DFT results

We ran PBEsol on w-boron nitride [P63mc, No. 186] (under +2.25% shear between [11-20] and [1-100]) and found that its min. optical phonon freq. at Γ (imag. as negative) is 467.4 cm⁻¹. We ran HSE06 on BeHgZnS3 [Imm2] (+0.75% biaxial strain in the (100) plane) and found that its computed energy gap is 2.30 eV.